Formula & System & Theory & Remark & Result \\
\hline
amorphous indium zinc oxide with an atomic In:Zn ratio of 2:1 & In atom (bonded to 5 O; to 6 O without the defect; 2.46 Å from the defect) at an O vacancy holding one H (charge -1; as H on metal; the missing O was bonded to 4 In; nearest metals In at 2.0 Å, In at 2.2 Å, In at 2.3 Å, In at 2.6 Å and Zn at 3.5 Å) & HSE06 on r2SCAN geometries & such values missed their lab check, which had only other elements; a learned potential made the glass; it may ionize in a larger cell; metals trap two of the electrons, and in HSE06 such forms are almost never as stable as charge +1 & nuclear quadrupole interaction constant C_Q(¹¹⁵In) -122 MHz \\
amorphous In-Zn oxide (In:Zn = 5:1) & In atom (bonded to 5 O; 3.84 Å from the defect) at interstitial H (charge -1; as a hydroxyl; nearest metals Zn at 2.5 Å, Zn at 2.7 Å, In at 2.8 Å, In at 2.8 Å and In at 2.9 Å) & r2SCAN & such values missed their lab check, which had only other elements; a learned potential made the glass; it may ionize in a larger cell; metals trap two of the electrons, and in HSE06 such forms are almost never as stable as charge +1; the sign means little, as η is near 1 & nuclear quadrupole interaction constant C_Q(¹¹⁵In) 146 MHz; electric field gradient asymmetry parameter 0.95 \\
amorphous indium gallium oxide with an atomic In:Ga ratio of 2:1 & In atom (bonded to 6 O at 2.07 to 2.23 Å), sample 8, generated by quenching, no defect introduced & r2SCAN & such values missed their lab check, which had only other elements; a learned potential made the glass & nuclear quadrupole interaction constant C_Q(¹¹⁵In) 170 MHz; electric field gradient asymmetry parameter 0.71 \\